Simulation summary

| formula | symmetry | system | method | result |
|---|---|---|---|---|
| Mg5Zn6 | Cmmm | (010) surface | r2SCAN meta-GGA | surface energy σ 0.88 J/m2 |
| manganese mononitride | F4̄3m | - | HSE06 hybrid DFT | calculated band gap E_g 0.00 eV |
| InGa3As4 | P-43m | - | r²SCAN+rVV10 | maximum directional lattice thermal conductivity at room temperature from the Boltzmann transport equation with r2SCAN 24.37 W/(m·K) |
| modified pyrochlore RbNiCrF₆ | Imma | - | r²SCAN+U | bulk elastic modulus 57 GPa |